Computed values

HSE06 predicts that the (110) surface of Na2Li2B2O5 [Cmcm] (ending in half a plane of Na over Na, from the bulk band edges) has an ionization potential of 5.44 eV.

HSE06 predicts that the (10-17) face of F2La2OSe [R-3m] (F-terminated, with O beneath, from the bulk band edges) has an ionization potential of 5.71 eV.

HSE06 predicts that the (11-20) face of GaInO5Zn2 [P6_3/mmc] (GaInO5Zn2-terminated, with GaInO5Zn2 beneath, from the bulk band edges) has an ionization potential of 7.08 eV.

r2SCAN predicts that the (010) face of samarium borate [P-1] (O-terminated, with O and SmB beneath, from the bulk band edges) (remark: 4f levels left out) has an ionization potential of 7.58 eV.

r2SCAN gives the (33-1) face of Al2As3Ga [Cc] (Al2As3Ga-terminated, with Al2As3Ga beneath, from the bulk band edges) an ionization potential of 5.46 eV.

r2SCAN+U predicts that the (10-1) face of CrFeO6Y2 [P2_1/c] (O-terminated, with 2 O and Y beneath, from the bulk band edges) has an ionization potential of 4.80 eV.

HSE06 gives the (100) face of Ca6GeO8 [Fm-3m] (O-terminated, with Ca4O2 beneath, from the bulk band edges) an ionization potential of 5.24 eV.

HSE06 gives the (001) face of AgAlP2S6 [C2] (terminated by 3 S, with P beneath, from the bulk band edges) an ionization potential of 6.41 eV.

r2SCAN+rVV10 predicts that the (010) face of CFNSSn [Pnma] (terminated by a half layer of CFNSSn, with CFNSSn beneath, from the bulk band edges) has an ionization potential of 5.68 eV.

r2SCAN+rVV10 predicts that the (11-20) surface of Sr14Sn3As12 [R3] (ending in As over Sr, from the bulk band edges) has an ionization potential of 3.87 eV.

HSE06 gives the (001) face of AgF5Hf [Immm] (F-terminated, with AgHfF3 beneath, from the bulk band edges) an ionization potential of 8.45 eV.

HSE06 predicts that the (110) face of C24H22Na2O12P4 [P-1] (terminated by H (out of H3C2PO), with 2 O, HO, a half layer of H, a half layer of H, HC, P, H2C2PO (out of H3C2PO) and C beneath, from the bulk band edges) has an ionization potential of 7.42 eV.

HSE06 predicts that the (001) face of platinum pyrophosphate [P2_1/c] (terminated by a half layer of O, with O, P, PO2, a half layer of O and O beneath, from the bulk band edges) has an ionization potential of 11.39 eV.

r2SCAN predicts that the (10-1) face of lithium periodate [P2_1/c] (terminated by a half layer of O, with a half layer of O, O, O, I, 2 Li, I, O, O, 2 O, 2 O and O beneath, from the bulk band edges) has an ionization potential of 9.36 eV.

r2SCAN gives the (010) face of lithium hexatitanate [C2/m] (Li2Ti6O13-terminated, with Li2Ti6O13 beneath, from the bulk band edges) an ionization potential of 7.25 eV.

r2SCAN gives the (010) face of CdCl4Na2 [Pbam] (Cl-terminated, with Cd beneath, from the bulk band edges) an ionization potential of 7.77 eV.

r2SCAN+U gives the (10-12) face of As2CoO6 [P-31m] (O-terminated, with As beneath, from the bulk band edges) an ionization potential of 8.03 eV.

r2SCAN gives the (001) face of double perovskite calcium orthotellurate (O-terminated, with Ca beneath, from the bulk band edges) an ionization potential of 5.38 eV.

HSE06 predicts that the (001) face of perovskite calcium manganite [Pnma] (terminated by 2 O, with O beneath, from the bulk band edges) has an ionization potential of 7.34 eV.

r2SCAN gives the (100) surface of Sr2ZrTiO6 [I4/m] (ending in O over O and Sr2ZrTiO2, from the bulk band edges) an ionization potential of 6.33 eV.

HSE06 gives the (100) surface of CaO2 [Pna21] (ending in O over Ca, from the bulk band edges) an ionization potential of 5.95 eV.

HSE06 gives the (001) surface of Ca2Fe7O11 [C2/m] (ending in O over Fe, from the bulk band edges) an ionization potential of 5.51 eV.

HSE06 predicts that the (10-11) surface of In3GaO6 [R-3] (ending in half a plane of Ga over O, from the bulk band edges) has an ionization potential of 7.76 eV.

HSE06 predicts that the (11-20) face of As2O6Sr [P-31m] (terminated by 2 O, with O beneath, from the bulk band edges) has an ionization potential of 8.88 eV.